First-principles data

[r²SCAN] MgBe2Zn2S5 in No. 160, (11-20) surface, t_film = 5.5 Å: electron affinity = 3.4 eV